Calculated properties

With hybrid DFT (HSE06), we obtain for a chromium-for-silicon substitution (CrSi) in sinoite (Si2N2O) (net magnetization 3 μB (q = -1), 4 μB (q = -2)) (remark: such barriers missed their lab check, and real ones can be far lower) a height of the crossing point above the initial-state minimum in the configuration coordinate diagram, electron capture at q = -1 of 0.10 eV and an Eb (Marcus), electron capture, q = -1 of 0.08 eV.

With r2SCAN+rVV10, we obtain for a shorted capacitor of polar (Pca21) ZrO2 (111) between Ru(0001) electrodes (6 cation planes thick, hcp Ru strained to fit the film, abrupt single-domain model, polarization counted from cubic fluorite, with 1 O added for each outermost cation at its top interface, polarized toward the top interface, at the interface that the polarization points toward) (remark: not checked against measurements) an areal density of O(film)–Ru(electrode) contacts of 28.4 per nm², a shortest distance from a film oxygen atom to an electrode ruthenium atom of 2.00 angstrom, an average O(film)–Ru(electrode) contact distance of 2.08 angstrom, an areal density of Zr(film)–Ru(electrode) contacts of 13.1 per nm², a shortest distance from a film zirconium atom to an electrode ruthenium atom of 3.36 angstrom and an average Zr(film)–Ru(electrode) contact distance of 3.62 angstrom.

With DD-r2SCAN, we obtain for a missing oxygen atom next to a lutetium-for-hafnium substitution (VO–LuHf) in monoclinic HfO2 (on O bonded to 3 Hf at 2.08 Å on average, magnetization 0 μB per cell at charge -1 and 1 μB per cell at charge -2) (remark: the pair isn't bound at some charges) a mass-weighted lattice relaxation ΔQ between the -1 and -2 charge states of 2.10 amu^½ Å and a maximum displacement of any atom between the q = -1 and q = -2 geometries of 0.12 angstrom.

Calculations on interfacial Mn in the Rh(111)/SiO2(0001) coincidence interface (crystalline SiO2, α-quartz structure, O-terminated) (one impurity atom per 0.81 nm², near-coincidence match of 13:4 surface cells, in-plane rotation 13.9°, misfit accommodated by straining SiO2 -1.5% and -1.5%) with DFT-PBEsol (remark: not checked against measurements; an idealized interface, with no sites tried inside the SiO2) yield a solute segregation energy to the lowest-energy site from a substitutional site in bulk Rh (negative if bound) of -1.59 eV.

With HSE06 on r2SCAN geometries, we obtain for a Zn atom (bonded to 5 O; 3.40 Å from the defect) at interstitial H (charge -1; as H on metal; nearest metals Zn at 1.6 Å, Zn at 1.7 Å, In at 3.1 Å, In at 3.4 Å and Zn at 3.4 Å) in amorphous In-Ga-Zn oxide (In:Ga:Zn = 5:1:6) (remark: such values missed their lab check; a learned potential made the glass; usually not the lowest form at this charge; includes a lasting rearrangement of the glass) a ⁶⁷Zn quadrupole coupling C_Q (eQV_zz/h) of -9.5 MHz.

With r2SCAN+rVV10, we obtain for a gain peak (mostly the symmetric C-H stretch of CH3 bonded to N) in the infrared difference spectrum (after less before, reacting groups only, field normal to the surface, 20 cm-1 line width) of the step SiMe3(NMe2) → SiMe3* + NMe2* on bare β-Ga2O3(010) (1.4 nm² cell) (remark: not checked against measurements; the product may have lower forms) an IR intensity gain per cell, expressed as a single line of equal peak height of 51 km/mol.

Calculations on an O atom (bonded to 1 In and 2 Zn; to 1 In, 1 Ga and 2 Zn without the defect; 2.30 Å from the defect) at an O vacancy (charge +2; the missing O was bonded to 1 In, 1 Ga and 1 Zn; nearest metals In at 2.1 Å, Zn at 2.3 Å, Ga at 2.6 Å, Ga at 3.7 Å and Ga at 3.9 Å) in In-Ga-Zn oxide (amorphous, 1:2:1 metal atomic ratio) with DFT (r2SCAN) (remark: such values missed their lab check; a learned potential made the glass) yield a ¹⁷O quadrupolar coupling constant C_Q of 6.54 MHz and a ηQ of 0.53.

With RPBE, we obtain for Ir at the Σ13 (510)[001] symmetric tilt grain boundary in bcc Mo (one solute atom per 0.76 nm²) (remark: only its sign in r2SCAN was checked against measurements) a Δ(2γ_int) per solute atom in the Rice-Wang model, solute in the as-cleaved position (negative = embrittling) of -0.39 eV.

With r2SCAN+rVV10, we obtain for the removal of one surface atom as MgBr2(g) on initially bare MgO(100), after adsorbing 8.5 HBr per nm² (1.41 nm² cell) (remark: not checked against measurements; a rebuilt layer, which a real surface needn't reach; an upper bound) a ΔE_removal at the most favorable site found, with any ligands drawn from the surface of 3.23 eV.

Calculations on an O atom (bonded to 1 In, 2 Ga and 1 Zn at 1.97 to 2.31 Å) in In-Ga-Zn oxide (amorphous, 1:4:1 metal atomic ratio) (quenched sample no. 4, free of defects) with HSE06 on r2SCAN geometries (remark: such values missed their lab check; a learned potential made the glass) yield a ¹⁷O quadrupolar coupling constant C_Q of 3.44 MHz.

Calculations on the bond scission step AlCl3* → AlCl2* + Cl* on the Al/Sc-terminated (111) facet of Al3Sc at an initial coverage of 5.2 I* per nm² (periodic surface cell of 1.16 square nanometres) with optB88-vdW//rev-vdW-DF2 (remark: the same calculation in rev-vdW-DF2 missed its lab check on clean surfaces' barriers; the saddle has no imaginary mode on a rigid slab; the layer rearranges into a higher form than its reference, and a lower one may exist) yield a forward barrier Ea,fwd, referenced to the adsorbed reactant of 0.43 eV.

With DFT (r2SCAN), we obtain for a missing oxygen atom next to a copper-for-zinc substitution (VO–CuZn) in wurtzite ZnO (net magnetization 0 μB (q = +1), 1 μB (q = 0)) (remark: one charge is never the lowest (negative U); one vibration describes it poorly; from an extrapolated curve; such values missed their lab check) a dimensionless Huang–Rhys coupling constant S for the defect relaxing in charge state 0 from its charge +1 geometry of 70.

With r2SCAN+rVV10//rev-vdW-DF2, we obtain for surface decomposition of CHCC* to CCC* + H* on the Si termination of Mo5Si3(110) (remark: the same calculation in rev-vdW-DF2 missed its lab check) a forward barrier Ea,fwd, referenced to the adsorbed reactant of 1.05 eV.

With ωB97X-D3(BJ), we obtain for the transition state of the gas-phase reaction Ru(C2H5)Cp(CO)2 + Si(O)(OSiH3)2 → Ru(OSi(OSiH3)2(CH2CH3))Cp(CO)2 (singlet path, step 2 of 2; second reactant: a molecular model of a silanone, which is an Si=O; surface modeled: silica) a length of the Ru–C bond that is cleaved in the reaction of 3.30 angstrom, a Ru-C MBO (bond broken on reaction) of 0.04, a separation of the ruthenium and oxygen atoms between which the reaction forms a bond of 2.61 angstrom, a ruthenium-oxygen bond order from Mayer analysis for the bond that the reaction forms of 0.10, a separation of the silicon and carbon atoms between which the reaction forms a bond of 1.85 angstrom and a silicon-carbon bond order from Mayer analysis for the bond that the reaction forms of 1.14.

Calculations on a beryllium-for-boron substitution (BeB) in c-BN (in the q = -1 charge state) with DFT (r2SCAN) (remark: such values missed their lab check) yield a ΔEB(N 1s) relative to the perfect crystal (initial state, mean of 3 atoms 1.6 Å from the defect centre) of -1.80 eV and a N 1s initial-state CLS (binding-energy scale, perfect-crystal reference) of one atom at a distance of 1.7 Å from the defect centre of -1.80 eV.

Calculations on the reaction Ir(cod)(Cp)* + H* → Ir(cod)* + CpH* on Ir(211) precovered with 5.5 H per nm² (1.82 nm² cell, cod: 1,5-cyclooctadiene) with harmonic transition-state theory on optB88-vdW//rev-vdW-DF2 (remark: the same calculation in rev-vdW-DF2 missed its lab check on clean surfaces' barriers; an adsorbate's ring lies on the surface, and has nearly left its metal; the barrier may be far too high, as the path may not begin at the reactant's lowest pose; the path may rise further; the barrier may be too low, as DFT didn't follow the whole path; only an estimate, as no saddle converged; may be too fast, as any rise to the separated fragments isn't counted) yield a 200 °C forward rate constant per site at unit coverages, log10(k/s⁻¹) of -1.0, a 300 °C forward rate constant per site at unit coverages, log10(k/s⁻¹) of 1.6 and a 400 °C forward rate constant per site at unit coverages, log10(k/s⁻¹) of 3.4.

With PBEsol ΔSCF on HSE06 geometries, we obtain for a C atom (bonded to 1 N at 1.58 Å and 3 Si at 1.90 to 2.04 Å; bonded to the added N; 1.3 Å into the 4H-SiC from the interface at the Si face (0001) of 4H-SiC) at a Si dangling bond (backed by three C) with N in place of the Si (charge 0; 1.1 Å into the 4H-SiC from the interface at the Si face (0001) of 4H-SiC) in a stack of 4H-SiC with SiO2 films on its polar faces (remark: atoms' shifts narrowly missed their lab check; one small model of the interface) a C 1s chemical shift relative to the same atom in the absence of the defect of 1.35 eV, a C 1s binding-energy shift excluding final-state screening, vs. the same atom with no defect of 1.52 eV and a ΔEB^final(C 1s), screening term only, vs. the same atom without the defect of -0.17 eV.

Calculations on the reaction La-O + NH3 → La-NH2 + H-O of one molecule with one La-O bond in amorphous phase of La2Hf2O7 (for cleavage of one typical La–O bond of length 2.55 Å, La center bound to 8 O, departing O bound to 1 Hf and 3 La, angles at O of 101°, 111° and 115° to the bond) with transition-state theory on r2SCAN+rVV10 (remark: not checked against measurements; a learned potential made the glass; other bonds change too; the search is unsure in glasses with a metal; the attacked bond doesn't fully break; includes a lasting rearrangement of the glass; a higher saddle may lie on the way; no tunnelling or back reaction) yield a log10 of the reaction rate per bond in s⁻¹ at 400 °C, in equilibrium with the gas at 1 bar of -8.2 and a log10 of the reaction rate per bond in s⁻¹ at 900 °C, in equilibrium with the gas at 1 bar of -2.8.

Calculations on the reaction O-H* + Ir(EtCp)(cod) → O-Ir(cod)* + EtCpH (first ligand exchange; cod = 1,5-cyclooctadiene) on α-cristobalite SiO2(101) surface with a single-silanol density of 4.9 nm⁻² (1.63 nm² simulation cell) with r2SCAN+rVV10 (remark: this method missed its lab check on barriers; the path ends above the lowest product, and the step's own rise may be far lower; the saddle may be that of another motion) yield an overall activation energy, largest rise from any state to a later one, with desorption included of 2.45 eV.

With optB88-vdW//rev-vdW-DF2, we obtain for SiH4 adsorbed on Rh(211) precovered with hexafluoroacetylacetonate at 1.7 per nm² (1.78 nm² cell, hfac: hexafluoroacetylacetonate) (remark: the same calculation in rev-vdW-DF2 missed its lab check on clean surfaces; an adsorbed state may be short-lived; only a state on top of the layer, and a chemisorbed one may have been missed; it may split as it lands; the layer has a lower arrangement that the search missed) an adsorbate binding energy (negative = attractive) of -0.39 eV.

Calculations on a silicon-for-germanium substitution next to a fluorine-for-oxygen substitution (SiGe–FO) in rutile GeO2 in No. 136 (charge +1, C2v symmetry, local vibrational mode: the highest of 2, mostly of atoms other than the defect's Si and F) with DFT (r2SCAN) (remark: its lab check passed, but had no case like this; may lie within the host's longitudinal optical band) yield a ²⁸Si→³⁰Si isotope shift of the harmonic frequency for the defect's Si atom of -2.2 1/cm and a harmonic isotopic shift on replacing ¹⁶O with ¹⁸O at a site 1.70 Å from the defect's Si of -28.3 1/cm.

With PBEsol on rescaled r2SCAN geometries, we obtain for S trapped at a vacancy of Al in AlSc in No. 221 (S adjacent to 1 Al and 4 Sc) (remark: not checked against measurements) a binding energy of interstitial sulfur to the vacancy excluding ZPE (positive for attraction) of 1.55 eV and an Eb(S–vacancy) for interstitial S (positive = bound, incl. r²SCAN ZPE) of 1.56 eV.

Calculations on N on S's site in free-standing monolayer 1T-SnS2 with r2SCAN+rVV10 (remark: such values missed their lab check) yield an ε(2+/0) − Ev of -0.13 eV, an Ec − ε(2+/0) of 2.08 eV and a (+2/0) transition level referenced to vacuum of -7.24 eV.

Calculations on gaseous Si(OMe)3 (name: trimethoxosilicon) with binary-encounter-Bethe (BEB) theory on G0W0 levels//ωB97X-D3(BJ) (remark: not checked against measurements) yield an electron energy at the peak of the ionisation cross section of 80 eV.

With ωB97M-V/SMD//B3LYP-D4, we obtain for the first intermediate in the aqueous cleavage of the Si-Si bond of SiHF-Si on an edge of a ten-atom cage cut from silicon and capped with H, as on a (100) face (a cluster model of silicon) by water (helped by H3PO4) (3 further explicit waters, etchant at 1 mol/L, associative path; at this point: adduct) a Wiberg bond index of the Si–Si bond to the leaving group of 0.76, a net atomic charge of the silicon centre from intrinsic atomic orbitals of 0.96 e, an IAO partial charge of the leaving silicon atom of -0.14 e and a Wiberg bond index of the newly formed Si–O bond of 0.63.

Calculations on a silicon-for-indium substitution next to a nitrogen-for-phosphorus substitution (SiIn–NP) in zinc-blende InP (charge +1, C3v symmetry, local vibrational mode: the 2nd highest of 6, 2-fold degenerate) with HSE06 at r2SCAN's lattice yield a harmonic vibrational frequency (64-site supercell, single k-point) of 417 1/cm.

Calculations on the ligand transfer F* + CH3COCl → Cl* + CH3COF, which hands Cl to a top Li atom (originally bonded to 5 F) on (100) surface of LiF (in-plane supercell area: 1.18 nm2) with r2SCAN+rVV10 (remark: this method missed its lab check on barriers; a lower path may exist; the saddle may be that of another motion) yield a ΔE‡ relative to the adsorbed state of 1.27 eV, a transition state energy with respect to the separated reactants of 0.84 eV, an Ea,rev (from the adsorbed products) of 1.24 eV and an overall energy barrier, desorption included (largest energy rise from any state to any later state) of 1.27 eV.

With r2SCAN+rVV10, we obtain for the ligand transfer F* + Ga(NMe2)3 → NMe2* + GaF(NMe2)2, which hands NMe2 to a top In atom (originally bonded to 3 O and 3 F) on fluorinated bixbyite In2O3(111), F areal density 3.4 × 10¹⁴ cm⁻² (in-plane supercell area: 1.78 nm2) (remark: this method missed its lab check on barriers; a higher saddle may lie on the way; the reagent may bind far more strongly at the surface's O) a ΔE‡ relative to the adsorbed state of 2.17 eV.

With DFT (r2SCAN), we obtain for Ag migration by the vacancy mechanism in Ru2Al3 in I4/mmm (on Ru's site, paired with a vacancy of Ru) (remark: this method missed its lab check; an upper bound) an activation energy of diffusion at a fixed vacancy concentration of 3.14 eV.

Calculations on O vacancy with 2 added F atoms near the amorphous HfO2/amorphous SiO2 interface (depth in a-HfO2 = 2.7 Å, relative to interface 1) with hybrid DFT (HSE06) (remark: one site in one model; includes a wider rearrangement of the stack; a lower structure may be missing; not checked against measurements) yield a ΔE_pass relative to F2 molecules, EF at mid-gap of a-HfO2 (negative = exothermic) of -7.55 eV and a passivation reaction energy ΔE (reactants 2 HF, product H2, negative if exothermic), EF at amorphous HfO2 midgap of -1.74 eV.

With HISS, we obtain for a missing oxygen atom next to a scandium-for-hafnium substitution (VO–ScHf) in ordered Hf0.5Zr0.5O2 in No. 7 (on the O sublattice with 2 Hf and 1 Zr neighbours, average bond length 2.11 Å, total magnetization 0 μB for q = +1 and 1 μB for q = 0) a mass-weighted lattice relaxation ΔQ between the +1 and 0 charge states of 2.86 amu^½ Å and a maximum displacement of any atom between the q = +1 and q = 0 geometries of 0.21 angstrom.

Calculations on a (10-11)-oriented ZrB2 surface in No. 191 (AlB2-type structure, 17.4 Å slab, relaxed in the 1×1 cell, cut between atomic planes 1.45 Å apart, with B outermost on both sides, for the outermost B atom) with DFT (r2SCAN) yield a z − z_bulk (z along the outward surface normal) of -0.14 angstrom, a magnitude of the lateral shift from the unrelaxed bulk position of 0.12 angstrom, a q_Bader of -0.93 e and a nearest-neighbour B-B distance of 1.772 angstrom.